Computed values

Compound; Space group; Method; Remark; Formation energy from the elements [eV per atom]; observed
tetragonal BaHf3O6; P4/mmm, #123; SevenNet-0 (machine-learned potential); -; -2.86; -
orthorhombic Nb3Hf2C2N3; Imm2, #44; MACE-MPA-0 (machine-learned potential); -; -1.11; -
CuAu-ordered CuInTe2; P-4m2; PBE; -; -0.26; CuInTe2 (I-42d): formation enthalpy = -107.1 kJ/mol
hexagonal InGaSe3; P6_3/mmc, #194; PBE; doubtful: it includes the strain energy of another functional's geometry; -0.35; -
Ag4PdNiSn2; Pm; SevenNet-0 (machine-learned potential); -; -0.08; -
rhombohedral HfSiGe2; R3m, #160; LAK; doubtful: it includes the strain energy of another functional's geometry; 0.35; -
trigonal GeSn2C3; P3m1, #156; PBE; doubtful: it includes the strain energy of another functional's geometry; 0.95; -
orthorhombic ordered GeTe0.5Se0.5; Pmc2_1, #26; rVV10; -; -0.16; -
tetragonal Re2AuGa; P4/mmm, #123; PBEsol; -; 0.49; -
Co3Ge2; P-6m2; PET-OMat-S (machine-learned potential); -; -0.10; -
hexagonal Al4N3P; P-6m2, #187; PBE+D3(BJ); -; -0.26; -
rhombohedral ordered Cd0.2Zn0.8S; R3m, #160; PBE+D3(BJ); doubtful: it includes the strain energy of another functional's geometry; -0.82; -
orthorhombic TaTi3Si4; Pmmm, #47; PBEsol; -; -0.54; -
rhombohedral NaLiNb2O6; R3, #146; PBE; -; -2.53; -
monoclinic ZrSiC2; Pm, #6; PBE; doubtful: it includes the strain energy of another functional's geometry; -0.25; -
CuAg2Sn; Fm-3m; PBEsol; -; 0.08; -
MoSSe; P63mc; LDA; doubtful: it includes the strain energy of another functional's geometry; -0.90; -
hexagonal Sc2InGaSe6; P-6m2, #187; LDA; -; -0.94; -
tetragonal NaLaHf2O6; P4/mmm, #123; PBEsol; -; -3.38; -
rhombohedral Ni4TiSi3; R3, #146; MACE-MPA-0 (machine-learned potential); -; -0.49; -
InAg3O2; R-3m; PBEsol; -; -0.17; -
monoclinic TaNb2C3; Cm, #8; SevenNet-0 (machine-learned potential); -; -0.48; -
trigonal ordered Ga0.5Sc0.5N; P3m1, #156; MACE-MPA-0 (machine-learned potential); -; -0.98; -
WCu5; P6322; PBE; -; 0.33; -
orthorhombic HgCdSSe; Pmm2, #25; LDA; -; -0.41; -
stannite-type Cu2HgSnSe4; -; PET-OMAD-S+D3(BJ) (machine-learned potential); -; -0.19; -
monoclinic InNbO2S2; P2_1, #4; PBE; doubtful: it includes the strain energy of another functional's geometry; -1.46; -
monoclinic ordered Ga0.25In0.75P; Cm, #8; r2SCAN; -; -0.39; -
trigonal TaVC; P3m1, #156; revTPSS; -; -0.58; -
V2CP MAX phase; P63/mmc; PBEsol; -; -0.81; -
tetragonal ScLuAl2O6; I-42m, #121; SevenNet-l3i5 (machine-learned potential); -; -3.17; -
rhombohedral ordered Si0.3Ge0.7; R3m, #160; SCAN; doubtful: it includes the strain energy of another functional's geometry; 0.02; -